Relaxed structures from a DFT study of HCOOH adsorbed on Ir(211) precovered with 1.6 (Cp) per nm²

They can include metastable forms and reference structures, such as a clean host or a free molecule. Learned potentials proposed many of the starting structures, and made any amorphous part.

A slab (C16H17Ir120O2), relaxed in rev-vdW-DF2 with the first 60 atoms held:
155
Lattice="13.643 0 0 -2.7286 13.3674 0 0 0 25" pbc="T T F"
Ir 6.822 0 6
Ir -0.273 1.337 6
Ir 6.276 2.674 6
Ir -0.819 4.01 6
Ir 5.73 5.347 6
Ir -1.364 6.684 6
Ir 5.184 8.02 6
Ir -1.91 9.357 6
Ir 4.639 10.694 6
Ir -2.456 12.031 6
Ir 2.183 0.446 6.788
Ir 8.732 1.782 6.788
Ir 1.637 3.119 6.788
Ir 8.186 4.456 6.788
Ir 1.091 5.792 6.788
Ir 7.64 7.129 6.788
Ir 0.546 8.466 6.788
Ir 7.094 9.803 6.788
Ir 0 11.139 6.788
Ir 6.549 12.476 6.788
Ir 11.187 0.891 7.575
Ir 4.093 2.228 7.575
Ir 10.642 3.565 7.575
Ir 3.547 4.901 7.575
Ir 10.096 6.238 7.575
Ir 3.002 7.575 7.575
Ir 9.55 8.912 7.575
Ir 2.456 10.248 7.575
Ir 9.004 11.585 7.575
Ir 1.91 12.922 7.575
Ir 0 0 8.363
Ir 6.549 1.337 8.363
Ir -0.546 2.674 8.363
Ir 6.003 4.01 8.363
Ir -1.091 5.347 8.363
Ir 5.457 6.684 8.363
Ir -1.637 8.02 8.363
Ir 4.912 9.357 8.363
Ir -2.183 10.694 8.363
Ir 4.366 12.031 8.363
Ir 9.004 0.446 9.151
Ir 1.91 1.782 9.151
Ir 8.459 3.119 9.151
Ir 1.364 4.456 9.151
Ir 7.913 5.792 9.151
Ir 0.819 7.129 9.151
Ir 7.367 8.466 9.151
Ir 0.273 9.803 9.151
Ir 6.822 11.139 9.151
Ir -0.273 12.476 9.151
Ir 4.366 0.891 9.938
Ir 10.914 2.228 9.938
Ir 3.82 3.565 9.938
Ir 10.369 4.901 9.938
Ir 3.274 6.238 9.938
Ir 9.823 7.575 9.938
Ir 2.729 8.912 9.938
Ir 9.277 10.248 9.938
Ir 2.183 11.585 9.938
Ir 8.732 12.922 9.938
Ir 13.35 1.332 10.727
Ir 6.249 2.664 10.732
Ir 12.802 4.003 10.726
Ir 5.704 5.338 10.716
Ir 12.254 6.68 10.716
Ir 5.157 8.014 10.716
Ir 11.706 9.35 10.716
Ir 4.608 10.699 10.723
Ir 11.162 12.033 10.724
Ir 4.072 13.365 10.723
Ir 7.61 7.123 11.448
Ir 2.161 0.453 11.473
Ir 8.711 1.765 11.476
Ir 1.621 3.107 11.478
Ir 8.161 4.44 11.45
Ir 1.067 5.778 11.458
Ir 0.52 8.459 11.451
Ir 7.06 9.807 11.462
Ir -0.03 11.139 11.459
Ir 6.518 12.482 11.481
Ir 10.097 6.238 12.25
Ir 11.191 0.889 12.284
Ir 4.089 2.237 12.287
Ir 10.657 3.543 12.281
Ir 3.553 4.904 12.32
Ir 3.003 7.57 12.273
Ir 9.544 8.94 12.271
Ir 2.46 10.219 12.291
Ir 9.012 11.592 12.311
Ir 1.919 12.939 12.282
Ir 0.004 0.005 13.13
Ir 6.55 1.342 13.129
Ir -0.542 2.67 13.126
Ir 6.001 4.014 13.136
Ir 12.544 5.348 13.142
Ir 5.464 6.682 13.108
Ir 11.995 8.025 13.146
Ir 4.912 9.356 13.099
Ir 11.454 10.694 13.143
Ir 4.364 12.035 13.151
Ir 8.422 3.155 13.759
Ir 1.32 4.478 13.765
Ir 7.879 5.791 13.773
Ir 0.756 7.132 13.751
Ir 7.347 8.448 13.773
Ir 0.248 9.794 13.773
Ir 6.795 11.1 13.765
Ir -0.298 12.441 13.758
Ir 8.943 0.44 13.907
Ir 1.85 1.761 13.905
Ir 10.264 4.927 14.49
Ir 9.726 7.523 14.485
Ir 9.23 10.19 14.542
Ir 2.078 11.568 14.492
Ir 8.651 12.895 14.55
Ir 4.291 0.832 14.564
Ir 10.817 2.259 14.561
Ir 3.723 3.558 14.559
Ir 3.211 6.267 14.559
Ir 2.673 8.945 14.634
H -2.088 10.718 15.607
C 9.146 0.479 16.091
C 2.038 1.78 16.084
H 5.234 8.959 16.185
C 4.266 8.47 16.282
C 3.145 0.812 16.387
C 9.759 1.817 16.385
C 2.64 3.122 16.37
C 4.095 7.002 16.365
C 7.519 12.868 16.376
H 8.145 0.266 16.488
H 1.037 1.565 16.48
C 11.472 0.217 16.642
C 2.679 6.767 16.59
C 2.037 8.11 16.64
O -1.989 10.735 16.631
C 4.36 1.537 16.662
C 11.166 1.66 16.652
H 9.16 2.658 16.737
C 4.046 2.978 16.657
H 2.02 3.952 16.706
H 4.912 6.354 16.689
C 3.061 9.119 16.723
O 9.432 10.237 16.675
H 7.316 11.856 16.727
H 0.211 13.168 16.742
H 0.996 8.266 16.919
H 2.969 10.13 17.116
H 5.231 1.128 17.176
H 11.79 2.392 17.166
H 4.661 3.711 17.18
H 2.266 5.931 17.154
C 10.524 10.471 17.221
H 9.613 13.174 17.158
H 10.592 10.466 18.32

A slab (C16H17Ir120O2), relaxed in rev-vdW-DF2 with the first 60 atoms held:
155
Lattice="13.643 0 0 -2.7286 13.3674 0 0 0 25" pbc="T T F"
Ir 6.822 0 6
Ir -0.273 1.337 6
Ir 6.276 2.674 6
Ir -0.819 4.01 6
Ir 5.73 5.347 6
Ir -1.364 6.684 6
Ir 5.184 8.02 6
Ir -1.91 9.357 6
Ir 4.639 10.694 6
Ir -2.456 12.031 6
Ir 2.183 0.446 6.788
Ir 8.732 1.782 6.788
Ir 1.637 3.119 6.788
Ir 8.186 4.456 6.788
Ir 1.091 5.792 6.788
Ir 7.64 7.129 6.788
Ir 0.546 8.466 6.788
Ir 7.094 9.803 6.788
Ir 0 11.139 6.788
Ir 6.549 12.476 6.788
Ir 11.187 0.891 7.575
Ir 4.093 2.228 7.575
Ir 10.642 3.565 7.575
Ir 3.547 4.901 7.575
Ir 10.096 6.238 7.575
Ir 3.002 7.575 7.575
Ir 9.55 8.912 7.575
Ir 2.456 10.248 7.575
Ir 9.004 11.585 7.575
Ir 1.91 12.922 7.575
Ir 0 0 8.363
Ir 6.549 1.337 8.363
Ir -0.546 2.674 8.363
Ir 6.003 4.01 8.363
Ir -1.091 5.347 8.363
Ir 5.457 6.684 8.363
Ir -1.637 8.02 8.363
Ir 4.912 9.357 8.363
Ir -2.183 10.694 8.363
Ir 4.366 12.031 8.363
Ir 9.004 0.446 9.151
Ir 1.91 1.782 9.151
Ir 8.459 3.119 9.151
Ir 1.364 4.456 9.151
Ir 7.913 5.792 9.151
Ir 0.819 7.129 9.151
Ir 7.367 8.466 9.151
Ir 0.273 9.803 9.151
Ir 6.822 11.139 9.151
Ir -0.273 12.476 9.151
Ir 4.366 0.891 9.938
Ir 10.914 2.228 9.938
Ir 3.82 3.565 9.938
Ir 10.369 4.901 9.938
Ir 3.274 6.238 9.938
Ir 9.823 7.575 9.938
Ir 2.729 8.912 9.938
Ir 9.277 10.248 9.938
Ir 2.183 11.585 9.938
Ir 8.732 12.922 9.938
Ir 13.343 1.34 10.723
Ir 6.247 2.677 10.724
Ir 12.803 4.009 10.724
Ir 5.709 5.344 10.727
Ir 12.252 6.672 10.732
Ir 5.162 8.009 10.722
Ir 11.706 9.352 10.719
Ir 4.614 10.688 10.71
Ir 11.158 12.02 10.719
Ir 4.069 13.362 10.71
Ir -0.033 11.128 11.449
Ir 2.152 0.446 11.458
Ir 8.704 1.786 11.461
Ir 1.615 3.124 11.48
Ir 8.167 4.46 11.478
Ir 1.072 5.776 11.479
Ir 7.621 7.112 11.475
Ir 0.519 8.45 11.453
Ir 7.064 9.791 11.457
Ir 6.523 12.474 11.452
Ir 2.467 10.242 12.25
Ir 11.19 0.897 12.276
Ir 4.108 2.232 12.316
Ir 10.649 3.566 12.324
Ir 3.55 4.898 12.285
Ir 10.098 6.23 12.288
Ir 3.015 7.558 12.284
Ir 9.558 8.896 12.278
Ir 8.995 11.614 12.29
Ir 1.916 12.927 12.255
Ir 6.552 1.336 13.109
Ir -0.543 2.679 13.108
Ir 6.009 4.016 13.128
Ir -1.087 5.35 13.137
Ir 5.46 6.68 13.128
Ir 12.002 8.022 13.126
Ir 4.895 9.353 13.127
Ir 4.356 12.02 13.129
Ir -2.722 13.364 13.098
Ir 11.459 10.692 13.15
Ir 8.955 0.419 13.756
Ir 1.912 1.747 13.764
Ir 8.433 3.083 13.768
Ir 0.778 7.161 13.762
Ir 7.319 8.492 13.757
Ir 0.232 9.795 13.783
Ir 6.79 11.132 13.772
Ir -0.306 12.456 13.771
Ir 1.303 4.447 13.916
Ir 7.849 5.786 13.906
Ir 4.284 0.827 14.549
Ir 2.618 8.928 14.497
Ir 9.172 10.223 14.486
Ir 2.077 11.567 14.539
Ir 10.866 2.175 14.566
Ir 3.746 3.541 14.556
Ir 10.279 4.87 14.564
Ir 3.182 6.268 14.559
Ir 9.727 7.601 14.557
Ir 8.693 12.865 14.636
H 4.578 12.59 15.897
C 1.527 4.493 16.101
C 8.03 5.85 16.085
H 0.141 0.487 16.18
O 5.138 0.469 16.299
C 12.703 0.558 16.28
C 11.965 1.84 16.37
C 2.626 3.512 16.389
C 9.112 4.855 16.375
C 2.147 5.829 16.393
C 8.665 7.177 16.382
C 2.711 12.493 16.351
H 0.529 4.294 16.511
H 7.025 5.654 16.481
C 10.573 1.495 16.598
C 10.515 0.008 16.653
H 2.422 2.501 16.746
H 12.455 2.753 16.713
H 8.869 3.85 16.719
C 3.853 4.22 16.651
C 10.346 5.544 16.66
C 3.554 5.664 16.657
C 10.067 6.992 16.659
H 8.078 8.026 16.735
O 4.042 12.244 16.651
C 9.125 12.854 16.726
H 1.552 6.67 16.751
H 6.898 12.823 16.954
H 4.723 3.79 17.149
H 9.443 11.89 17.119
H 2.077 11.965 17.093
H 9.862 2.099 17.162
H 11.198 5.115 17.189
H 4.184 6.397 17.161
H 10.708 7.715 17.164

A slab (C16H17Ir120O2), relaxed in rev-vdW-DF2 with the first 60 atoms held:
155
Lattice="13.643 0 0 -2.7286 13.3674 0 0 0 25" pbc="T T F"
Ir 6.822 0 6
Ir -0.273 1.337 6
Ir 6.276 2.674 6
Ir -0.819 4.01 6
Ir 5.73 5.347 6
Ir -1.364 6.684 6
Ir 5.184 8.02 6
Ir -1.91 9.357 6
Ir 4.639 10.694 6
Ir -2.456 12.031 6
Ir 2.183 0.446 6.788
Ir 8.732 1.782 6.788
Ir 1.637 3.119 6.788
Ir 8.186 4.456 6.788
Ir 1.091 5.792 6.788
Ir 7.64 7.129 6.788
Ir 0.546 8.466 6.788
Ir 7.094 9.803 6.788
Ir 0 11.139 6.788
Ir 6.549 12.476 6.788
Ir 11.187 0.891 7.575
Ir 4.093 2.228 7.575
Ir 10.642 3.565 7.575
Ir 3.547 4.901 7.575
Ir 10.096 6.238 7.575
Ir 3.002 7.575 7.575
Ir 9.55 8.912 7.575
Ir 2.456 10.248 7.575
Ir 9.004 11.585 7.575
Ir 1.91 12.922 7.575
Ir 0 0 8.363
Ir 6.549 1.337 8.363
Ir -0.546 2.674 8.363
Ir 6.003 4.01 8.363
Ir -1.091 5.347 8.363
Ir 5.457 6.684 8.363
Ir -1.637 8.02 8.363
Ir 4.912 9.357 8.363
Ir -2.183 10.694 8.363
Ir 4.366 12.031 8.363
Ir 9.004 0.446 9.151
Ir 1.91 1.782 9.151
Ir 8.459 3.119 9.151
Ir 1.364 4.456 9.151
Ir 7.913 5.792 9.151
Ir 0.819 7.129 9.151
Ir 7.367 8.466 9.151
Ir 0.273 9.803 9.151
Ir 6.822 11.139 9.151
Ir -0.273 12.476 9.151
Ir 4.366 0.891 9.938
Ir 10.914 2.228 9.938
Ir 3.82 3.565 9.938
Ir 10.369 4.901 9.938
Ir 3.274 6.238 9.938
Ir 9.823 7.575 9.938
Ir 2.729 8.912 9.938
Ir 9.277 10.248 9.938
Ir 2.183 11.585 9.938
Ir 8.732 12.922 9.938
Ir 6.8 -0.001 10.723
Ir 13.349 1.332 10.727
Ir 6.248 2.663 10.733
Ir 12.801 4 10.724
Ir 5.703 5.342 10.717
Ir 12.252 6.681 10.714
Ir 5.155 8.011 10.717
Ir 11.707 9.352 10.717
Ir 4.612 10.696 10.722
Ir 11.164 12.032 10.726
Ir 8.159 4.439 11.45
Ir 7.604 7.122 11.449
Ir 0.519 8.464 11.45
Ir 2.165 0.45 11.476
Ir 8.711 1.765 11.476
Ir 1.619 3.101 11.475
Ir 1.062 5.78 11.454
Ir 7.062 9.807 11.463
Ir -0.026 11.143 11.463
Ir 6.525 12.483 11.479
Ir 10.096 6.236 12.249
Ir 11.191 0.885 12.284
Ir 4.093 2.219 12.287
Ir 10.656 3.543 12.281
Ir 3.557 4.888 12.278
Ir 2.993 7.602 12.289
Ir 9.546 8.938 12.272
Ir 2.458 10.253 12.276
Ir 9.014 11.591 12.309
Ir 1.92 12.922 12.325
Ir 0.006 0.005 13.129
Ir 6.551 1.341 13.136
Ir -0.543 2.668 13.127
Ir 5.999 4.011 13.128
Ir 12.535 5.341 13.127
Ir 5.453 6.682 13.145
Ir 11.998 8.011 13.146
Ir 4.915 9.348 13.099
Ir 4.372 12.037 13.112
Ir -2.179 10.691 13.159
Ir 8.421 3.153 13.759
Ir 1.314 4.481 13.757
Ir 7.874 5.791 13.773
Ir 0.787 7.121 13.769
Ir 7.343 8.448 13.775
Ir 0.225 9.771 13.752
Ir 6.8 11.101 13.763
Ir -0.298 12.447 13.766
Ir 8.945 0.438 13.911
Ir 1.846 1.776 13.906
Ir 10.259 4.925 14.49
Ir 3.167 6.211 14.487
Ir 9.725 7.52 14.484
Ir 9.232 10.189 14.542
Ir 4.278 0.861 14.566
Ir 10.819 2.259 14.559
Ir 3.723 3.59 14.557
Ir 2.69 8.854 14.634
Ir 2.136 11.532 14.566
Ir 8.654 12.893 14.551
H -2.072 10.701 15.604
C 9.155 0.484 16.093
C 2.027 1.838 16.085
H 5.034 9.833 16.203
C 3.951 9.906 16.294
C 3.112 0.846 16.377
C 9.77 1.822 16.386
C 2.66 3.167 16.381
C 3.216 11.19 16.38
C 7.528 12.871 16.379
H 8.157 0.28 16.502
H 1.023 1.641 16.481
C 11.482 0.219 16.641
C 11.178 1.662 16.65
C 1.759 9.36 16.635
O -1.97 10.713 16.63
C 1.82 10.847 16.59
C 4.345 1.538 16.661
H 9.172 2.661 16.741
C 4.062 2.985 16.659
H 2.07 4.015 16.731
C 3.096 8.835 16.728
O 9.445 10.237 16.676
H 7.325 11.86 16.735
H 3.704 12.101 16.731
H 0.143 13.208 16.721
H 0.86 8.807 16.904
H 3.408 7.868 17.119
H 1.102 11.45 17.146
H 5.198 1.111 17.189
H 11.805 2.393 17.161
H 4.702 3.71 17.163
C 10.539 10.46 17.221
H 9.623 13.175 17.156
H 10.607 10.454 18.32
